First-principles data

wet-etch step in which aqueous F⁻ breaks the Si-O bond of the SiO2 cluster model Si(OH)2F-OSi(OH)3, +1 explicit H2O, [etchant] = 1 M, associative route
functional: DLPNO-CCSD(T)/CBS//B3LYP-D4 plus ωB97M-V/SMD solvation
remark: this method missed its lab check; with so few waters the separated reactants lie too high, so the etchant seems too reactive
free energy of the pre-reaction complex with respect to the isolated reactants at 25 °C: -39.0 kJ mol⁻¹
Gibbs free energy of the first transition state (Si-F bond formation) relative to the separated reactants at 25 °C: -21.7 kJ mol⁻¹
ΔG(separated reactants → intermediate adduct) at 25 °C: -48.1 kJ mol⁻¹
Gibbs free energy of TS2 (Si–O bond cleavage) relative to the separated reactants at 25 °C: 17.6 kJ mol⁻¹
Gibbs energy ΔG of the post-reactive complex relative to the reactants at infinite separation (25 °C): -43.0 kJ mol⁻¹

cleavage of the Si–C bond in SiF3-CH2Si(OH)3 (model cluster for SiC or SiCO) by aqueous F⁻, 3 additional explicit water molecules, 1 M etchant, associative mechanism
functional: r2SCAN-D4/SMD//B3LYP-D4
remark: this method missed its lab check
free energy of the pre-reaction complex with respect to the isolated reactants at 25 °C: 4.9 kJ mol⁻¹
G_rel of the Si–O bond-forming, H-transfer transition state TS1 (25 °C, zero at separated reactants): 31.7 kJ mol⁻¹
Gibbs free energy at 25 °C of adduct intermediate Int1 referenced to the infinitely separated reactants: -0.3 kJ mol⁻¹
ΔG‡ of TS2 measured from the separated reactants at 25 °C (Si–F formation with 3 H transfers): 49.4 kJ mol⁻¹
relative Gibbs energy of the adduct INT2 (25 °C, separated reactants as zero): 6.5 kJ mol⁻¹
free energy of transition state 3 relative to the isolated reactants, Si-C rupture and H transfer, 25 °C: 83.1 kJ mol⁻¹

aqueous cleavage of the Si-Sb bond of SiH2(OH)-SbH2 (a cluster model of antimony-doped silicon) by F⁻ with NH4⁺, 3 extra explicit H2O, [preassociated etchant] = 1 M, associative mechanism
functional: r2SCAN-D4/SMD//B3LYP-D4
remark: this method missed its lab check
free energy of the pre-reaction complex with respect to the isolated reactants at 25 °C: 16.5 kJ mol⁻¹
Gibbs free energy at 25 °C of adduct intermediate Int1 referenced to the infinitely separated reactants: 19.6 kJ mol⁻¹
relative free energy of the bond-cleaved second intermediate bearing a new group on its center (25 °C, sum of isolated reactants set to zero): 6.4 kJ mol⁻¹
ΔG(separated reactants → H-transfer TS3) at 25 °C: 11.6 kJ mol⁻¹
Gibbs energy ΔG of the post-reactive complex relative to the reactants at infinite separation (25 °C): -47.1 kJ mol⁻¹

Si(OH)2F–OSi(OH)3 + H2O (aqueous Si–O cleavage, SiO2 cluster model), neat H₂O, associative path, 2 added explicit H₂O
functional: ωB97M-V/SMD//B3LYP-D4
remark: this method missed its lab check
free energy of the pre-reaction complex with respect to the isolated reactants at 25 °C: 3.3 kJ mol⁻¹
Gibbs free energy of the first transition state (Si-O bond formation) relative to the separated reactants at 25 °C: 29.1 kJ mol⁻¹
Gibbs free energy at 25 °C of adduct intermediate Int1 referenced to the infinitely separated reactants: 28.9 kJ mol⁻¹
relative Gibbs energy of the adduct INT2 (25 °C, separated reactants as zero): 59.0 kJ mol⁻¹
Gibbs free energy of the third intermediate (adduct) relative to the separated reactants at 25 °C: 48.2 kJ mol⁻¹
ΔG_TS4 relative to the sum of the isolated reactants (Si-O scission, T = 25 °C): 49.4 kJ mol⁻¹

the aqueous oxidation of the Ge-H bond of GeH3-H by H2SO5, 3 further explicit waters, etchant at 1 mol/L, its parts already together, one-step oxidation
functional: LC-ωPBE-D3(BJ)/SMD//B3LYP-D4
remark: this method missed its lab check
free energy of the pre-reaction complex with respect to the isolated reactants at 25 °C: 27.1 kJ mol⁻¹
Gibbs energy of the transition state relative to the separated reactants (Ge-O forms, H-O forms, Ge-H breaks, O-O breaks and H transfer, 25 °C): 147.0 kJ mol⁻¹
Gibbs energy ΔG of the post-reactive complex relative to the reactants at infinite separation (25 °C): -374.9 kJ mol⁻¹

silicon–silicon bond cleavage of Si(OH)3–SiH2CH3 by HF2⁻ in water, modelling carbon-doped silicon, 3 additional explicit water molecules, 1 M etchant, associative mechanism
functional: LC-ωPBE-D3(BJ)/SMD//B3LYP-D4
remark: this method missed its lab check
free energy of the pre-reaction complex with respect to the isolated reactants at 25 °C: 15.7 kJ mol⁻¹
G_rel of the Si–F bond-forming, H-transfer transition state TS1 (25 °C, zero at separated reactants): 61.2 kJ mol⁻¹
ΔG(separated reactants → intermediate adduct) at 25 °C: 33.8 kJ mol⁻¹
Gibbs energy ΔG of the second TS (silicon–silicon bond cleavage and hydrogen transfer) relative to the separate reactants at 25 °C: 109.6 kJ mol⁻¹
Gibbs energy ΔG of the post-reactive complex relative to the reactants at infinite separation (25 °C): -93.4 kJ mol⁻¹

F⁻ attack on the Si-Si bond of SiH3-SiH3 in aqueous solution (silicon cluster model), no further explicit waters, etchant at 1 mol/L, associative path
functional: LC-ωPBE-D3(BJ)/SMD//B3LYP-D4
remark: this method missed its lab check; with so few waters the separated reactants lie too high, so the etchant seems too reactive
free energy of the pre-reaction complex with respect to the isolated reactants at 25 °C: 13.6 kJ mol⁻¹
Gibbs free energy of the first transition state (Si-F bond formation) relative to the separated reactants at 25 °C: 21.0 kJ mol⁻¹
ΔG(separated reactants → intermediate adduct) at 25 °C: -14.5 kJ mol⁻¹
Gibbs energy ΔG of the post-reactive complex relative to the reactants at infinite separation (25 °C): 35.6 kJ mol⁻¹

aqueous cleavage of the Si-N bond of Si(OSi(OH)3)(OH)2-NHSiH3 (a cluster model of nitride with silica on it) by two HF, 3 extra explicit H2O, [preassociated etchant] = 1 M, associative mechanism
functional: ωB97M-V/SMD//B3LYP-D4
remark: this method missed its lab check
free energy of the pre-reaction complex with respect to the isolated reactants at 25 °C: 26.4 kJ mol⁻¹
G_rel of the Si–F bond-forming, H-transfer transition state TS1 (25 °C, zero at separated reactants): 29.8 kJ mol⁻¹
ΔG(separated reactants → intermediate adduct) at 25 °C: -15.4 kJ mol⁻¹
Gibbs free energy of TS2 (Si–N bond cleavage) relative to the separated reactants at 25 °C: -9.6 kJ mol⁻¹
Gibbs energy ΔG of the post-reactive complex relative to the reactants at infinite separation (25 °C): -50.8 kJ mol⁻¹

H3PO4-induced splitting of Si(OH)3-OSiH3 (SiO2 model cluster) at its Si–O bond under aqueous conditions, no further explicit waters, etchant at 1 mol/L, associative path
functional: ωB97M-V/C-PCM//B3LYP-D4
remark: this method missed its lab check
free energy of the pre-reaction complex with respect to the isolated reactants at 25 °C: 14.0 kJ mol⁻¹
G_rel of the Si–O bond-forming, H-transfer transition state TS1 (25 °C, zero at separated reactants): 76.1 kJ mol⁻¹
ΔG(separated reactants → intermediate adduct) at 25 °C: 57.0 kJ mol⁻¹
Gibbs energy ΔG of the post-reactive complex relative to the reactants at infinite separation (25 °C): 28.6 kJ mol⁻¹

aqueous cleavage of the Si-O bond of Si(OH)3-OAs(OH)2 (a cluster model of arsenic-doped oxide) by F⁻ with NH4⁺, 3 extra explicit H2O, [preassociated etchant] = 1 M, associative mechanism
functional: ωB97M-V/C-PCM//B3LYP-D4
remark: this method missed its lab check
free energy of the pre-reaction complex with respect to the isolated reactants at 25 °C: -3.0 kJ mol⁻¹
Gibbs free energy of the first transition state (Si-F bond formation) relative to the separated reactants at 25 °C: 26.0 kJ mol⁻¹
ΔG(separated reactants → intermediate adduct) at 25 °C: 12.8 kJ mol⁻¹
Gibbs free energy of TS2 (Si–O bond cleavage) relative to the separated reactants at 25 °C: 37.2 kJ mol⁻¹
Gibbs energy ΔG of the post-reactive complex relative to the reactants at infinite separation (25 °C): 12.7 kJ mol⁻¹

the aqueous cleavage of the Si-Si bond of Si(SiH3)(OH)2-SiH3 (a cluster model of silicon) by water, 1 further explicit water, in pure water, associative path
functional: PBE0-D3(BJ)/SMD//B3LYP-D4
remark: this method missed its lab check
free energy of the pre-reaction complex with respect to the isolated reactants at 25 °C: 9.0 kJ mol⁻¹
Gibbs energy change at 25 °C on going from the separated reactants to transition state 1 (Si-O formation accompanied by 2 H transfers): 107.8 kJ mol⁻¹
ΔG(separated reactants → intermediate adduct) at 25 °C: 100.5 kJ mol⁻¹
Gibbs energy ΔG of the second TS (silicon–silicon bond cleavage and hydrogen transfer) relative to the separate reactants at 25 °C: 110.9 kJ mol⁻¹
Gibbs energy ΔG of the post-reactive complex relative to the reactants at infinite separation (25 °C): -79.1 kJ mol⁻¹

aqueous cleavage of the Ti-N bond of Ti(NH2)3-NHTi(NH2)3 (a cluster model of a nitrogen-rich nitride of Ti) by acid hydrolysis with H3O⁺, hydrolytic pathway, 1 M etchant, 3 added explicit waters
functional: ωB97M-V/SMD//B3LYP-D4
remark: this method missed its lab check; includes the metal's uptake of water; the metal may hold too few waters; forms with a further bridge, which can be much lower, were left out
free energy of the pre-reaction complex with respect to the isolated reactants at 25 °C: -510.0 kJ mol⁻¹
free energy barrier to Ti–N bond breaking measured from the isolated reactants at 25 °C: -460.7 kJ mol⁻¹
Gibbs energy ΔG of the post-reactive complex relative to the reactants at infinite separation (25 °C): -501.1 kJ mol⁻¹

rupture of the silicon–oxygen bond of the low-k organosilicate model compound Si(OSiH3)(CH3)2-OSiH3 by the F⁻ anion in an aqueous medium, 3 additional explicit water molecules, 1 M etchant, associative mechanism
functional: ωB97M-V/C-PCM//B3LYP-D4
remark: this method missed its lab check
free energy of the pre-reaction complex with respect to the isolated reactants at 25 °C: 46.2 kJ mol⁻¹
ΔG(separated reactants → intermediate adduct) at 25 °C: 61.8 kJ mol⁻¹
Gibbs free energy of TS2 (Si–O bond cleavage) relative to the separated reactants at 25 °C: 81.2 kJ mol⁻¹
Gibbs energy ΔG of the post-reactive complex relative to the reactants at infinite separation (25 °C): 64.6 kJ mol⁻¹

oxidation of the Si-Si bond of SiH(OH)2-SiH3 (Si cluster model) by H2O2(aq) with F⁻(aq), extra explicit H2O: 3, etchant: 1 M and preassociated, oxidation: multistep
functional: r2SCAN-D4/SMD//B3LYP-D4
remark: this method missed its lab check
free energy of the pre-reaction complex with respect to the isolated reactants at 25 °C: -6.4 kJ mol⁻¹
G_rel of the Si–O bond-forming, H-transfer transition state TS1 (25 °C, zero at separated reactants): 47.2 kJ mol⁻¹
ΔG(separated reactants → intermediate adduct) at 25 °C: 43.1 kJ mol⁻¹
ΔG‡ of TS2 measured from the separated reactants at 25 °C (Si–O formation with Si–Si and O–O scission and 2 H transfers): 23.8 kJ mol⁻¹
Gibbs energy ΔG of the post-reactive complex relative to the reactants at infinite separation (25 °C): -539.5 kJ mol⁻¹

the aqueous cleavage of the Si-O bond of Si(OH)3-OPO(OH)2 (a cluster model of phosphosilicate glass) by HF with H3PO4, 3 further explicit waters, etchant at 1 mol/L, its parts already together, associative path
functional: LC-ωPBE-D3(BJ)/SMD//B3LYP-D4
remark: this method missed its lab check
free energy of the pre-reaction complex with respect to the isolated reactants at 25 °C: -9.4 kJ mol⁻¹
Gibbs energy change at 25 °C on going from the separated reactants to transition state 1 (Si-F formation accompanied by 2 H transfers): 33.4 kJ mol⁻¹
ΔG(separated reactants → intermediate adduct) at 25 °C: -9.7 kJ mol⁻¹
Gibbs free energy of TS2 (Si–O bond cleavage) relative to the separated reactants at 25 °C: -1.7 kJ mol⁻¹
Gibbs energy ΔG of the post-reactive complex relative to the reactants at infinite separation (25 °C): -23.0 kJ mol⁻¹

the aqueous oxidation of the Ge-Si bond of GeH3-SiH3 (a cluster model of SiGe) by H2O2 with NH3, 3 further explicit waters, etchant at 1 mol/L, its parts already together, multistep oxidation
functional: PBE0-D3(BJ)/SMD//B3LYP-D4
remark: this method missed its lab check
free energy of the pre-reaction complex with respect to the isolated reactants at 25 °C: 27.3 kJ mol⁻¹
Gibbs free energy of the first transition state (Si-O bond formation) relative to the separated reactants at 25 °C: 60.0 kJ mol⁻¹
relative Gibbs energy of the intermediate (bond unbroken, 25 °C, separated reactants = 0): 55.8 kJ mol⁻¹
Gibbs energy of the second transition state relative to the separated reactants (Ge-O forms, Ge-Si breaks, O-O breaks and H transfer, 25 °C): 73.8 kJ/mol
Gibbs energy ΔG of the post-reactive complex relative to the reactants at infinite separation (25 °C): -384.5 kJ mol⁻¹

aqueous cleavage of the Si-O bond of Si(OH)3-OB(OH)3⁻ (a cluster model of borosilicate glass) by HO2⁻ (keeping its O-O bond), 3 additional explicit water molecules, 1 M etchant, associative mechanism
functional: PBE0-D3(BJ)/SMD//B3LYP-D4
remark: this method missed its lab check; continuum solvation is poor at so high a charge
free energy of the pre-reaction complex with respect to the isolated reactants at 25 °C: -3.5 kJ mol⁻¹
Gibbs free energy of the first transition state (Si-O bond formation) relative to the separated reactants at 25 °C: 42.7 kJ mol⁻¹
ΔG(separated reactants → intermediate adduct) at 25 °C: 32.0 kJ mol⁻¹
Gibbs energy change from the separated reactants to transition state 2 (Si–O bond scission accompanied by 2 hydrogen transfers) at 25 °C: 62.9 kJ mol⁻¹
Gibbs energy ΔG of the post-reactive complex relative to the reactants at infinite separation (25 °C): 15.2 kJ mol⁻¹

oxidation of the Si–Ge bond in SiH(OH)2-GeH3 (a cluster model of SiGe) by aqueous H2O2 in the presence of NH3, extra explicit H2O: 3, etchant: 1 M and preassociated, oxidation: multistep
functional: LC-ωPBE-D3(BJ)/SMD//B3LYP-D4
remark: this method missed its lab check
free energy of the pre-reaction complex with respect to the isolated reactants at 25 °C: 21.2 kJ mol⁻¹
G_rel of the Si–O bond-forming, H-transfer transition state TS1 (25 °C, zero at separated reactants): 43.9 kJ mol⁻¹
ΔG(separated reactants → intermediate adduct) at 25 °C: 34.5 kJ mol⁻¹
free energy of the second TS referenced to infinitely separated reactants (Ge–O forms, Si–Ge breaks, O–O breaks, 2 H transfers) at 25 °C: 75.0 kJ mol⁻¹
Gibbs energy ΔG of the post-reactive complex relative to the reactants at infinite separation (25 °C): -439.4 kJ mol⁻¹

In–O bond cleavage in In(OH)2(H2O)-OIn(OH)2(H2O) (a cluster model of In2O3) by aqueous NH2OH attacking through its O atom, microsolvated by 3 extra waters, 1 mol/L etchant, metal binds the entering ligand first
functional: ωB97M-V/SMD//B3LYP-D4
remark: this method missed its lab check; includes the metal's uptake of water; the metal may hold too few waters; forms with a further bridge, which can be much lower, were left out
free energy of the pre-reaction complex with respect to the isolated reactants at 25 °C: -39.6 kJ mol⁻¹
Gibbs free energy of the first transition state (In-N bond formation) relative to the separated reactants at 25 °C: -33.5 kJ mol⁻¹
relative free energy ΔG of IM1 at 25 °C (bond still intact, new ligand other than water at the metal centre, separated reactants taken as zero): -66.2 kJ mol⁻¹
relative free energy of the second TS (reference: separated reactants), In–O bond forming as the In–N bond breaks, 25 °C: -23.0 kJ mol⁻¹
free energy of intermediate 2, with the bond unbroken and a new non-aqua ligand on the metal centre, relative to the isolated reactants at 25 °C: -49.6 kJ mol⁻¹
Gibbs energy ΔG of the post-reactive complex relative to the reactants at infinite separation (25 °C): -23.9 kJ mol⁻¹

the aqueous cleavage of the Ge-Si bond of GeH2-Si on an edge of a ten-atom cage cut from silicon and capped with H, as on a (100) face, with Si elsewhere (a cluster model of SiGe) by HF2⁻, 3 further explicit waters, etchant at 1 mol/L, direct path with no adduct
functional: ωB97M-V/C-PCM//B3LYP-D4
remark: this method missed its lab check
free energy of the pre-reaction complex with respect to the isolated reactants at 25 °C: 37.7 kJ mol⁻¹
transition-state free energy relative to infinitely separated reactants at 25 °C (Ge–F bond forms as Ge–Si bond breaks, with H transfer): 162.5 kJ mol⁻¹
Gibbs energy ΔG of the post-reactive complex relative to the reactants at infinite separation (25 °C): 44.4 kJ mol⁻¹

the aqueous oxidation of the Si-Si bond of Si(OH)3-SiH2CH3 (a cluster model of carbon-doped silicon) by peracetic acid, 3 further explicit waters, etchant at 1 mol/L, multistep oxidation
functional: ωB97M-V/C-PCM//B3LYP-D4
remark: this method missed its lab check
free energy of the pre-reaction complex with respect to the isolated reactants at 25 °C: 29.8 kJ mol⁻¹
G_rel of the Si–O bond-forming, H-transfer transition state TS1 (25 °C, zero at separated reactants): 78.5 kJ mol⁻¹
Gibbs free energy at 25 °C of adduct intermediate Int1 referenced to the infinitely separated reactants: 76.1 kJ mol⁻¹
relative Gibbs energy of the adduct INT2 (25 °C, separated reactants as zero): 51.5 kJ mol⁻¹
third-transition-state Gibbs energy measured from the separated reactants, for formation of the Si-O bond, breaking of the Si-Si and O-O bonds and transfer of H, 25 °C: 78.4 kJ mol⁻¹
Gibbs energy ΔG of the post-reactive complex relative to the reactants at infinite separation (25 °C): -553.5 kJ mol⁻¹

aqueous cleavage of the Si-C bond of Si(OH)2-CH2 in the ring Si(OH)2CH2(SiH2CH2) (a cluster model of SiC or SiCO) by OH⁻, 3 additional explicit water molecules, 1 M etchant, associative mechanism
functional: PBE0-D3(BJ)/SMD//B3LYP-D4
remark: this method missed its lab check
free energy of the pre-reaction complex with respect to the isolated reactants at 25 °C: -2.9 kJ mol⁻¹
Gibbs free energy of the first transition state (Si-O bond formation) relative to the separated reactants at 25 °C: 49.8 kJ mol⁻¹
ΔG(separated reactants → intermediate adduct) at 25 °C: 33.0 kJ mol⁻¹
G(TS2) − ΣG(isolated reactants) for Si–C bond breaking with H transfer at 25 °C: 47.7 kJ mol⁻¹
Gibbs energy ΔG of the post-reactive complex relative to the reactants at infinite separation (25 °C): -157.1 kJ mol⁻¹

SiGe etching by aqueous HF2⁻ plus NH4⁺ (cluster Si(GeH3)2(OH)-GeH3, Si-Ge bond broken), 3 extra explicit H2O, [preassociated etchant] = 1 M, associative mechanism
functional: ωB97M-V/C-PCM//B3LYP-D4
remark: this method missed its lab check
free energy of the pre-reaction complex with respect to the isolated reactants at 25 °C: 24.9 kJ mol⁻¹
Gibbs free energy of the first transition state (Si-F bond formation) relative to the separated reactants at 25 °C: 59.1 kJ mol⁻¹
Gibbs free energy at 25 °C of adduct intermediate Int1 referenced to the infinitely separated reactants: 48.3 kJ mol⁻¹
relative free energy of the bond-cleaved second intermediate bearing a new group on its center (25 °C, sum of isolated reactants set to zero): 59.1 kJ mol⁻¹
free energy of the third transition state (2 hydrogen transfers) relative to the isolated reactants at 25 °C: 55.5 kJ mol⁻¹
Gibbs energy ΔG of the post-reactive complex relative to the reactants at infinite separation (25 °C): -54.0 kJ mol⁻¹

cleavage of the Si–O bond in the Ga silicate model cluster SiF3-OGa(OH)2(H2O) by aqueous HF in the presence of H3O⁺, 3 extra explicit H2O, [preassociated etchant] = 1 M, associative mechanism
functional: LC-ωPBE-D3(BJ)/SMD//B3LYP-D4
remark: this method missed its lab check; includes the metal's uptake of water; the metal may hold too few waters; forms with a further bridge, which can be much lower, were left out
free energy of the pre-reaction complex with respect to the isolated reactants at 25 °C: -42.3 kJ mol⁻¹
Gibbs free energy of the first transition state (Si-F bond formation) relative to the separated reactants at 25 °C: -21.4 kJ mol⁻¹
Gibbs free energy at 25 °C of adduct intermediate Int1 referenced to the infinitely separated reactants: -43.1 kJ mol⁻¹
G_rel of the 2nd TS (2 H transfers, T = 25 °C, zero at isolated reactants): -19.9 kJ mol⁻¹
relative Gibbs energy of the adduct INT2 (25 °C, separated reactants as zero): -30.3 kJ mol⁻¹
G_rel of TS3 (Si–O formation + H transfer, 25 °C, zero at isolated reactants): -16.4 kJ mol⁻¹

the aqueous cleavage of the Si-N bond of Si(OH)3-NHSiH3 (a cluster model of silicon nitride) by OH⁻, 2 further explicit waters, etchant at 1 mol/L, associative path
functional: r2SCAN-D4/SMD//B3LYP-D4
remark: this method missed its lab check
free energy of the pre-reaction complex with respect to the isolated reactants at 25 °C: -23.5 kJ mol⁻¹
Gibbs free energy of the first transition state (Si-O bond formation) relative to the separated reactants at 25 °C: 27.6 kJ mol⁻¹
Gibbs free energy at 25 °C of adduct intermediate Int1 referenced to the infinitely separated reactants: 2.4 kJ mol⁻¹
Gibbs energy ΔG of transition state 2 (transfer of hydrogen) relative to the infinitely separated reactants at 25 °C: 24.9 kJ mol⁻¹
relative Gibbs energy of the adduct INT2 (25 °C, separated reactants as zero): 26.7 kJ mol⁻¹
Gibbs energy ΔG of the post-reactive complex relative to the reactants at infinite separation (25 °C): -50.5 kJ mol⁻¹

HF2⁻ attack, with NH4⁺ present, on the B-O bond of the BSG cluster BF2-OSi(OH)3 in water, 3 extra explicit H2O, [preassociated etchant] = 1 M, associative mechanism
functional: PBE0-D3(BJ)/SMD//B3LYP-D4
remark: this method missed its lab check
free energy of the pre-reaction complex with respect to the isolated reactants at 25 °C: 2.6 kJ mol⁻¹
Gibbs free energy at 25 °C of adduct intermediate Int1 referenced to the infinitely separated reactants: -63.0 kJ mol⁻¹
Gibbs energy ΔG of transition state 2 (transfer of hydrogen) relative to the infinitely separated reactants at 25 °C: -0.8 kJ mol⁻¹
relative Gibbs energy of the adduct INT2 (25 °C, separated reactants as zero): -27.1 kJ mol⁻¹
Gibbs energy ΔG of the post-reactive complex relative to the reactants at infinite separation (25 °C): -74.3 kJ mol⁻¹

hydrolytic Si–N scission mediated by aqueous NH3 in a Si(OH)2F-NHSiH3 cluster representing silicon nitride, 3 additional explicit water molecules, 1 M etchant, associative mechanism
functional: LC-ωPBE-D3(BJ)/SMD//B3LYP-D4
remark: this method missed its lab check
free energy of the pre-reaction complex with respect to the isolated reactants at 25 °C: 5.3 kJ mol⁻¹
G_rel of the Si–O bond-forming, H-transfer transition state TS1 (25 °C, zero at separated reactants): 40.9 kJ mol⁻¹
Gibbs free energy at 25 °C of adduct intermediate Int1 referenced to the infinitely separated reactants: 10.0 kJ mol⁻¹
Gibbs energy ΔG of transition state 2 (transfer of hydrogen) relative to the infinitely separated reactants at 25 °C: 19.8 kJ mol⁻¹
relative Gibbs energy of the adduct INT2 (25 °C, separated reactants as zero): 5.3 kJ mol⁻¹
TS3 free energy vs. free reactants (Si-N bond rupture, 25 °C): 15.0 kJ mol⁻¹

breaking of the Si-O bond of Si(NH2)2(OH)-OSiH3 by HF together with H3PO4 in water (silicon oxynitride cluster model), 3 extra explicit H2O, [preassociated etchant] = 1 M, associative mechanism
functional: ωB97M-V/SMD//B3LYP-D4
remark: this method missed its lab check
free energy of the pre-reaction complex with respect to the isolated reactants at 25 °C: -0.9 kJ mol⁻¹
Gibbs free energy at 25 °C of adduct intermediate Int1 referenced to the infinitely separated reactants: -49.0 kJ mol⁻¹
Gibbs energy ΔG of transition state 2 (transfer of hydrogen) relative to the infinitely separated reactants at 25 °C: -45.8 kJ mol⁻¹
relative Gibbs energy of the adduct INT2 (25 °C, separated reactants as zero): -81.2 kJ mol⁻¹
relative Gibbs energy of the third transition state (Si-O bond formation, 25 °C, separated reactants = 0): -41.6 kJ mol⁻¹
Gibbs free energy of the third intermediate (adduct) relative to the separated reactants at 25 °C: -75.7 kJ mol⁻¹

aqueous cleavage of the Si-O bond of Si(OH)3-OC(O)CH3 (a cluster model of deposited SiO2) by acid hydrolysis with H3O⁺, 3 additional explicit water molecules, 1 M etchant, associative mechanism
functional: ωB97M-V/C-PCM//B3LYP-D4
remark: this method missed its lab check; probably too high, as the hydronium must stay beside the bond
free energy of the pre-reaction complex with respect to the isolated reactants at 25 °C: 35.4 kJ mol⁻¹
Gibbs free energy of the first transition state (Si-O bond formation) relative to the separated reactants at 25 °C: 63.6 kJ mol⁻¹
ΔG(separated reactants → intermediate adduct) at 25 °C: 44.2 kJ mol⁻¹
Gibbs free energy of TS2 (Si–O bond cleavage with H transfer) relative to the separated reactants at 25 °C: 47.7 kJ mol⁻¹
Gibbs energy ΔG of the post-reactive complex relative to the reactants at infinite separation (25 °C): 24.7 kJ mol⁻¹

Ge(GeH3)2(OH)-GeH3 + F⁻ + NH4⁺ in water, Ge-Ge bond cleavage (cluster model of germanium), microsolvated by 3 additional H2O, c(preassociated etchant) = 1 mol/L, direct path without an adduct
functional: ωB97M-V/C-PCM//B3LYP-D4
remark: this method missed its lab check
free energy of the pre-reaction complex with respect to the isolated reactants at 25 °C: 34.0 kJ mol⁻¹
free energy at 25 °C of the bond-cleaved intermediate with a new group on the centre, relative to the isolated reactants: 113.7 kJ mol⁻¹
Gibbs energy ΔG of transition state 2 (transfer of hydrogen) relative to the infinitely separated reactants at 25 °C: 129.5 kJ mol⁻¹
Gibbs energy ΔG of the post-reactive complex relative to the reactants at infinite separation (25 °C): 37.7 kJ mol⁻¹

the aqueous cleavage of the Si-O bond of SiF3-OGa(OH)2(H2O) (a cluster model of a silicate of Ga) by OH⁻, 3 further explicit waters, etchant at 1 mol/L, associative path
functional: LC-ωPBE-D3(BJ)/SMD//B3LYP-D4
remark: this method missed its lab check; includes the metal's uptake of water; the metal may hold too few waters; forms with a further bridge, which can be much lower, were left out
free energy of the pre-reaction complex with respect to the isolated reactants at 25 °C: -62.5 kJ mol⁻¹
Gibbs free energy of the first transition state (Si-O bond formation) relative to the separated reactants at 25 °C: -44.6 kJ mol⁻¹
Gibbs free energy at 25 °C of adduct intermediate Int1 referenced to the infinitely separated reactants: -53.4 kJ mol⁻¹
Gibbs energy ΔG of transition state 2 (transfer of hydrogen) relative to the infinitely separated reactants at 25 °C: -51.5 kJ mol⁻¹
relative Gibbs energy of the adduct INT2 (25 °C, separated reactants as zero): -67.7 kJ mol⁻¹
ΔG(separated reactants → H-transfer TS3) at 25 °C: -66.2 kJ mol⁻¹

the aqueous cleavage of the Ge-Cl bond of Ge(OH)3-Cl by HCl, 3 further explicit waters, etchant at 1 mol/L, its parts already together, associative path
functional: ωB97M-V/C-PCM//B3LYP-D4
remark: this method missed its lab check
free energy of the pre-reaction complex with respect to the isolated reactants at 25 °C: 20.4 kJ mol⁻¹
ΔG(separated reactants → intermediate adduct) at 25 °C: 19.4 kJ mol⁻¹
Gibbs energy ΔG of the post-reactive complex relative to the reactants at infinite separation (25 °C): 18.6 kJ mol⁻¹